Crystal, System, Functional, Remark, Result
amorphous In-Ga oxide (In:Ga = 1:1), "O atom (bonded to 2 In and 1 Ga at 1.81 to 2.13 Å), defect-free, quenched sample 8", LAK on r2SCAN geometries, such values missed their lab check; a learned potential made the glass, quadrupole coupling C_Q of ¹⁷O 5.35 MHz
amorphous Ga-Zn mixed oxide with a molar Ga-to-Zn ratio of 2:1, "O atom (bonded to 2 Ga and 1 Zn; 2.48 Å from the defect) at interstitial H (charge -1; as a hydroxyl; nearest metals Ga at 2.5 Å, Zn at 2.6 Å, Ga at 2.7 Å, Zn at 2.7 Å and Zn at 2.9 Å)", LAK on r2SCAN geometries, such values missed their lab check; a learned potential made the glass; metals trap two of the electrons; includes a lasting rearrangement of the glass, quadrupole coupling C_Q of ¹⁷O 3.57 MHz
amorphous Ga-Zn oxide (Ga:Zn = 1:1), "O atom (bonded to 4 Zn; 2.91 Å from the defect) at an O vacancy (charge 0; the missing O was bonded to 1 Ga and 3 Zn; nearest metals Zn at 1.6 Å, Ga at 1.6 Å, Zn at 1.8 Å, Ga at 3.0 Å and Zn at 3.0 Å)", HSE06 on r2SCAN geometries, such values missed their lab check; a learned potential made the glass, quadrupole coupling C_Q of ¹⁷O 3.23 MHz
amorphous Ga2O3, "O atom (bonded to 4 Ga; 2.59 Å from the defect) at an O vacancy (charge +2; the missing O was bonded to 3 Ga; nearest metals Ga at 1.9 Å, Ga at 1.9 Å, Ga at 2.0 Å, Ga at 3.1 Å and Ga at 3.2 Å)", r2SCAN, such values missed their lab check; a learned potential made the glass, quadrupole coupling C_Q of ¹⁷O -3.85 MHz; field-gradient asymmetry η 0.46
amorphous In-Ga-Zn oxide (In:Ga:Zn = 5:1:3), "O atom (bonded to 1 In, 1 Ga and 1 Zn; 3.61 Å from the defect) at interstitial H (charge +1; as a hydroxyl; nearest metals In at 2.5 Å, In at 2.6 Å, Zn at 2.6 Å, In at 2.7 Å and Zn at 2.7 Å)", LAK on r2SCAN geometries, such values missed their lab check; a learned potential made the glass, quadrupole coupling C_Q of ¹⁷O 5.08 MHz
amorphous In-Zn oxide (In:Zn = 2:1), "O atom (bonded to 2 In and 2 Zn; 3.63 Å from the defect) at an O vacancy holding two H (charge +2; as one H on metal and a hydroxyl; the missing O was bonded to 4 In; nearest metals In at 1.9 Å, In at 2.4 Å, In at 2.5 Å, In at 2.9 Å and Zn at 3.5 Å)", r2SCAN, such values missed their lab check; a learned potential made the glass, quadrupole coupling C_Q of ¹⁷O -1.38 MHz; field-gradient asymmetry η 0.57
amorphous In-Ga mixed oxide with a molar In-to-Ga ratio of 1:5, "O atom (bonded to 3 In and 1 Ga at 1.88 to 2.44 Å), defect-free, quenched sample 7", LAK on r2SCAN geometries, such values missed their lab check; a learned potential made the glass, quadrupole coupling C_Q of ¹⁷O 3.06 MHz
amorphous In-Ga mixed oxide with a molar In-to-Ga ratio of 2:1, "O atom (bonded to 2 In and 2 Ga; 3.32 Å from the defect) at interstitial H (charge -1; as H on metal; nearest metals In at 1.9 Å, In at 2.3 Å, Ga at 3.0 Å, Ga at 3.1 Å and In at 3.2 Å)", HSE06 on r2SCAN geometries, such values missed their lab check; a learned potential made the glass; usually not the lowest form at this charge, quadrupole coupling C_Q of ¹⁷O -2.42 MHz
amorphous In-Ga-Zn-O (In:Ga:Zn = 2:1:3), "O atom (bonded to 3 In and 2 Zn at 2.09 to 2.38 Å), defect-free, quenched sample 6", LAK on r2SCAN geometries, such values missed their lab check; a learned potential made the glass, quadrupole coupling C_Q of ¹⁷O -2.28 MHz
amorphous Ga-Zn oxide (Ga:Zn = 5:1), "O atom (bonded to 2 Ga and 2 Zn at 1.90 to 2.07 Å), defect-free, quenched sample 6", LAK on r2SCAN geometries, such values missed their lab check; a learned potential made the glass, quadrupole coupling C_Q of ¹⁷O 1.42 MHz
amorphous In-Zn mixed oxide with a molar In-to-Zn ratio of 1:3, "O atom (bonded to 4 Zn; 3.46 Å from the defect) at interstitial H (charge -1; as a hydroxyl; nearest metals In at 2.5 Å, Zn at 2.5 Å, Zn at 2.6 Å, Zn at 2.6 Å and Zn at 2.7 Å)", r2SCAN, "such values missed their lab check; a learned potential made the glass; it may ionize in a larger cell; metals trap two of the electrons, and in HSE06 such forms are almost never as stable as charge +1; includes a lasting rearrangement of the glass", quadrupole coupling C_Q of ¹⁷O -1.73 MHz; field-gradient asymmetry η 0.73
amorphous In-Ga-Zn-O (In:Ga:Zn = 3:1:1), "O atom (bonded to 3 In and 1 Ga; 2.68 Å from the defect) at an O vacancy holding two H (charge 0; as two H on metals; the missing O was bonded to 4 In; nearest metals In at 2.1 Å, In at 2.2 Å, In at 2.4 Å, In at 2.6 Å and In at 3.8 Å)", r2SCAN, such values missed their lab check; a learned potential made the glass; the structure isn't a minimum in HSE06, quadrupole coupling C_Q of ¹⁷O -3.28 MHz; field-gradient asymmetry η 0.64
amorphous In-Ga mixed oxide with a molar In-to-Ga ratio of 1:2, "O atom (bonded to 1 In and 2 Ga at 1.85 to 2.16 Å) (the lower in coupling of 2 such), defect-free, quenched sample 6", r2SCAN with semicore states, such values missed their lab check; a learned potential made the glass, quadrupole coupling C_Q of ¹⁷O 3.23 MHz
amorphous Ga-Zn mixed oxide with a molar Ga-to-Zn ratio of 1:2, "O atom (bonded to 4 Zn; 3.38 Å from the defect) at an O vacancy (charge +2; the missing O was bonded to 4 Zn; nearest metals Zn at 2.4 Å, Zn at 2.5 Å, Zn at 2.7 Å, Zn at 2.8 Å and Zn at 3.2 Å)", r2SCAN, such values missed their lab check; a learned potential made the glass, quadrupole coupling C_Q of ¹⁷O -2.59 MHz; field-gradient asymmetry η 0.45
amorphous Ga-Zn mixed oxide with a molar Ga-to-Zn ratio of 1:5, "O atom (bonded to 1 Ga and 3 Zn; 3.23 Å from the defect) at interstitial H (charge +1; as a hydroxyl; nearest metals Zn at 2.4 Å, Ga at 2.5 Å, Zn at 2.6 Å, Zn at 2.6 Å and Zn at 2.8 Å)", HSE06 on r2SCAN geometries, such values missed their lab check; a learned potential made the glass; includes a lasting rearrangement of the glass, quadrupole coupling C_Q of ¹⁷O 2.48 MHz
amorphous In-Ga-Zn oxide (In:Ga:Zn = 2:3:1), "O atom (bonded to 1 In and 2 Ga; 3.93 Å from the defect) at interstitial H (charge -1; as H on metal; nearest metals Ga at 1.6 Å, Ga at 2.3 Å, Ga at 2.5 Å, Ga at 2.7 Å and Ga at 3.0 Å)", HSE06 on r2SCAN geometries, such values missed their lab check; a learned potential made the glass; usually not the lowest form at this charge, quadrupole coupling C_Q of ¹⁷O 5.03 MHz
amorphous In-Ga-Zn-O (In:Ga:Zn = 3:2:1), "O atom (bonded to 2 In and 1 Ga; 1.71 Å from the defect) at interstitial H (charge -1; as a hydroxyl; nearest metals In at 2.5 Å, In at 2.6 Å, Ga at 2.6 Å, In at 2.6 Å and In at 2.8 Å)", r2SCAN, "such values missed their lab check; a learned potential made the glass; it may ionize in a larger cell; metals trap two of the electrons, and in HSE06 such forms are almost never as stable as charge +1", quadrupole coupling C_Q of ¹⁷O 4.75 MHz; field-gradient asymmetry η 0.11
amorphous In-Zn oxide (In:Zn = 1:5), "O atom (bonded to 3 Zn; to 4 Zn without the defect; 3.76 Å from the defect) at an O vacancy holding one H (charge +1; as H on metal; the missing O was bonded to 1 In and 3 Zn; nearest metals In at 2.0 Å, Zn at 2.1 Å, Zn at 2.3 Å, Zn at 3.1 Å and Zn at 3.2 Å)", HSE06 on r2SCAN geometries, such values missed their lab check; a learned potential made the glass, quadrupole coupling C_Q of ¹⁷O 4.74 MHz
amorphous In-Ga-Zn oxide (In:Ga:Zn = 1:2:1), "O atom (bonded to 2 Ga and 1 Zn; 2.73 Å from the defect) at an O vacancy holding one H (charge -1; as H on metal; the missing O was bonded to 1 In, 1 Ga and 1 Zn; nearest metals Ga at 1.6 Å, Zn at 1.7 Å, In at 2.5 Å, Zn at 3.2 Å and Ga at 3.2 Å)", LAK on r2SCAN geometries, "such values missed their lab check; a learned potential made the glass; metals trap two of the electrons, and in HSE06 such forms are almost never as stable as charge +1; the sign means little, as η is near 1", quadrupole coupling C_Q of ¹⁷O -4.76 MHz
amorphous In-Ga mixed oxide with a molar In-to-Ga ratio of 3:1, "O atom (bonded to 4 In at 2.11 to 2.19 Å), defect-free, quenched sample 6", LAK on r2SCAN geometries, such values missed their lab check; a learned potential made the glass, quadrupole coupling C_Q of ¹⁷O -1.96 MHz
amorphous In-Ga-Zn-O (In:Ga:Zn = 2:1:2), "O atom (bonded to 1 In, 1 Ga and 2 Zn; 2.99 Å from the defect) at an O vacancy holding two H (charge 0; as two H on metals; the missing O was bonded to 2 In and 1 Zn; nearest metals Zn at 2.0 Å, In at 2.1 Å, Zn at 2.9 Å, In at 3.1 Å and Zn at 3.4 Å)", HSE06 on r2SCAN geometries, such values missed their lab check; a learned potential made the glass; includes a lasting rearrangement of the glass, quadrupole coupling C_Q of ¹⁷O -1.31 MHz
amorphous In-Ga-Zn-O (In:Ga:Zn = 1:1:2), "O atom (bonded to 2 In and 2 Ga at 1.91 to 2.42 Å), defect-free, quenched sample 7", r2SCAN with semicore states, "such values missed their lab check; a learned potential made the glass; the sign means little, as η is near 1", quadrupole coupling C_Q of ¹⁷O 2.97 MHz
amorphous In-Zn mixed oxide with a molar In-to-Zn ratio of 5:1, "O atom (neighbours In at 2.11 Å (which has 5 O), In at 2.16 Å (5 O), In at 2.18 Å (6 O), In at 2.49 Å (6 O); 3.35 Å from the defect) at an O vacancy with one H 2.8 Å away (charge -1; as H on metal; the missing O was bonded to 2 In and 1 Zn; the metals nearest to the vacant site are In at 1.8 Å, Zn at 1.9 Å, In at 2.5 Å, Zn at 2.7 Å and In at 3.6 Å)", LAK on r2SCAN geometries, "such values missed their lab check; a learned potential made the glass; it may ionize in a larger cell; metals trap two of the electrons, and in HSE06 such forms are almost never as stable as charge +1", quadrupole coupling C_Q of ¹⁷O -1.87 MHz; field-gradient asymmetry η 0.64
In₂O₃ with an amorphous structure, "O atom (bonded to 4 In at 2.13 to 2.23 Å), defect-free, quenched sample 6", r2SCAN with semicore states, such values missed their lab check; a learned potential made the glass, quadrupole coupling C_Q of ¹⁷O -1.98 MHz